DFT results

Hf2Ru(110) slab (P4/mmm, tetragonal), 4.5 Å film | PET-MAD-S 1.6 (machine-learned potential) | surface energy γ 2.00 J/m2